DFT results

Within r2SCAN+rVV10, the reaction Ru(EtCp)2 → C14H17Ru* + H* (by C-H scission; Ru(EtCp)2 = bis(ethylcyclopentadienyl)ruthenium) at a full inhibitor layer of imidazole (bound by imidazole → C3H3N2* + ½ H2; 4.4 per nm²), less one molecule per cell, on bare Ru(0001) (1.57 nm² cell) is found to have a reacting C-H distance at the transition state of 1.69 Å, a reacting H-Ru distance at the transition state of 1.74 Å and a reacting C-Ru distance at the transition state of 2.13 Å.
Within r2SCAN+rVV10, the reaction MoCp2H2 → C10H11Mo* + H* (by C-H scission; MoCp2H2 = bis(cyclopentadienyl)dihydridomolybdenum) at a full inhibitor layer of aniline (bound by aniline → C6H6N* + ½ H2; 2.7 per nm²) on clean (110) facet of W (supercell area of 1.48 nm²) (remark: an unconfirmed saddle; the inhibitors move aside, over an unknown barrier) is found to have a reacting C-H distance at the transition state of 1.42 Å, a reacting H-W distance at the transition state of 1.83 Å and a reacting C-W distance at the transition state of 2.90 Å.